Calculated properties

- amorphous multicomponent oxide with In, Ga and Zn cations in a mole ratio of 2:3:1, In atom (bonded to 5 O at 1.98 to 2.47 Å), pristine structure from quench run 6: LAK on r²SCAN geometries (remark: such values missed their lab check, which had only other elements; a learned potential made the glass) quadrupole coupling C_Q of ¹¹⁵In -399 MHz
- amorphous In-Ga-Zn oxide (In:Ga:Zn = 10:1:1), In atom (bonded to 5 O; to 6 O without the defect; 2.40 Å from the defect) at an O vacancy (charge 0; the missing O was bonded to 4 In; nearest metals In at 1.5 Å, In at 1.9 Å, In at 2.4 Å, In at 2.6 Å and In at 3.7 Å): LAK on r²SCAN geometries (remark: such values missed their lab check, which had only other elements; a learned potential made the glass; includes a lasting rearrangement of the glass) quadrupole coupling C_Q of ¹¹⁵In 144 MHz